First-principles data

CdI2-type FeBr$_{2}$, two-dimensional (2D) nanosheet, 1 layer | rev-vdW-DF2 | electronic density of states near the Fermi level (within about 0.2 eV) 0.940 states/eV per atom | spin polarisation of the electronic states near the Fermi level -100 % | max. atomic spin moment m$_{s}$ 3.452 Bohr magnetons
TaNbWC3 (space group I4mm) | DFT-PBE | electronic density of states near the Fermi level (within about 0.2 eV) 0.376 states/eV per atom
ThCu2Ge2, (100) film, about 8 Å thick (on the ordered crystal's own axes), with Au for the outermost Cu | rev-vdW-DF2 (remark: doubtful) | electronic density of states near the Fermi level (within about 0.2 eV) 0.528 states/eV per atom
CrB (space group No. 63), (001) surface, 4.3 Å film | DFT-PBEsol | electronic density of states near the Fermi level (within about 0.2 eV) 0.753 states/eV per atom | spin polarisation of the electronic states near the Fermi level 16.93 % | max. atomic spin moment m$_{s}$ 1.018 Bohr magnetons
AlMn$_{2}$Ta (space group No. 225), (110) surface, 6.3 Å film | DFT-PBEsol | electronic density of states near the Fermi level (within about 0.2 eV) 0.941 states/eV per atom | spin polarisation of the electronic states near the Fermi level -31.99 % | max. atomic spin moment m$_{s}$ 2.196 Bohr magnetons
NbTaCN (space group No. 160), (11$\bar{2}$0) surface, 9.4 Å film | DFT-PBE | electronic density of states near the Fermi level (within about 0.2 eV) 0.456 states/eV per atom
NiPd$_{2}$Co (space group No. 25), (110) surface, 8.5 Å film | WC | electronic density of states near the Fermi level (within about 0.2 eV) 1.187 states/eV per atom | spin polarisation of the electronic states near the Fermi level -73.47 % | max. atomic spin moment m$_{s}$ 2.042 Bohr magnetons
SnCuO$_{2}$ (space group No. 99) | PBE+D3 | electronic density of states near the Fermi level (within about 0.2 eV) 0.467 states/eV per atom | Fermi-surface average of v$_{F}$ 3.187 10⁵ m/s
ReMoS$_{3}$Se (space group No. 6), two-dimensional (2D) nanosheet, 2 layers | rev-vdW-DF2 | electronic density of states near the Fermi level (within about 0.2 eV) 0.536 states/eV per atom
VWSi4 (space group C2/m), (100) surface, 15.7 Å film | DFT-PBE | electronic density of states near the Fermi level (within about 0.2 eV) 0.577 states/eV per atom
Cu$_{2}$NiPt (space group No. 8), (010) surface, 4.0 Å film | BLYP | electronic density of states near the Fermi level (within about 0.2 eV) 0.934 states/eV per atom | max. atomic spin moment m$_{s}$ 0.702 Bohr magnetons
TaGe$_{2}$ (space group No. 180) | rev-vdW-DF2 | electronic density of states near the Fermi level (within about 0.2 eV) 0.382 states/eV per atom
Ta$_{2}$C (space group No. 60), (001) surface, 8.1 Å film | DFT-PBEsol | electronic density of states near the Fermi level (within about 0.2 eV) 0.755 states/eV per atom
HfTaN2 (space group P-6m2), (11-20) surface, 4.5 Å film | DFT-PBE | electronic density of states near the Fermi level (within about 0.2 eV) 0.697 states/eV per atom
fluorite-type CuAl$_{2}$ (space group No. 225), (111) surface, 9.9 Å film | DFT-PBEsol | electronic density of states near the Fermi level (within about 0.2 eV) 0.506 states/eV per atom
NbTaHfC$_{3}$ (space group No. 156), (11$\bar{2}$0) surface, 4.8 Å film | DFT-r2SCAN | electronic density of states near the Fermi level (within about 0.2 eV) 0.507 states/eV per atom